Simulation summary

compound  symmetry  system  method  remark  formation energy [eV per atom]
CdBe3S3Se  Pmm2, No. 25  -  HSE  -  -0.94
Ti3Fe4Ga  P4/mmm, No. 123  -  HSE  doubtful: it includes the strain energy of another functional's geometry  0.08
HfZrB2  P4/mmm, No. 123  -  PET-MAD-S 1.6 (machine-learned potential)  -  -0.47
LiHfPtGa  F-43m  -  rSCAN  -  -0.90
Nb2Mn3Pt  P63/mmc, No. 194  -  PET-OMat-S (machine-learned potential)  -  -0.32
LaOs2Hg2C  P4/mmm, No. 123  -  BLYP  doubtful: it includes the strain energy of another functional's geometry  -0.06
In2Al2NAs3  P-4m2, No. 115  -  LAK  -  -0.34
C16H20S2  P-1  -  DFT-LDA  doubtful: it includes the strain energy of another functional's geometry  -0.11
SnSc6Te10  R-3m, No. 166  -  SG4  doubtful: it includes the strain energy of another functional's geometry  -1.03
CoPt3  P4/nmm  -  GGA-PBEsol  -  -0.01
LuFeSi  Pnma  -  WC  doubtful: it includes the strain energy of another functional's geometry  -0.67
PdTe6Br2  P-1, No. 2  -  DFT-LDA  doubtful: it includes the strain energy of another functional's geometry  -0.19
VNi  P4/mmm, No. 123  -  GGA-PBEsol  -  -0.20
HgScAlSe2Te2  C2  -  MS0  doubtful: it includes the strain energy of another functional's geometry  -0.78
BaSbAs2  C2/m, No. 12  -  WC  doubtful: it includes the strain energy of another functional's geometry  -0.66
Co2Pb3  P-3m1, No. 164  -  GGA-PBEsol  -  0.40
Y2Ag2Al3  C2/m, No. 12  -  r2SCAN+rVV10  -  -0.44
Sc2InAuSe4  P2/m, No. 10  -  SG4  -  -0.95
In6NP3As2  Pm, No. 6  -  HSE  doubtful: it includes the strain energy of another functional's geometry  -0.19
HfTe  P63/mmc  -  MS2  doubtful: it includes the strain energy of another functional's geometry  -0.69
Ti5NbIr6  Immm, No. 71  -  rVV10  doubtful: it includes the strain energy of another functional's geometry  -0.81
Y5P4Sb  R-3m, No. 166  -  vdW-DF2  doubtful: it includes the strain energy of another functional's geometry  -1.58
GaAsS4  I-4  -  HSE  -  -0.34
Ti5S4Se6  Cm, No. 8  ordered, space group Cm, 50% unlike pairs  TM  doubtful: it includes the strain energy of another functional's geometry  -1.27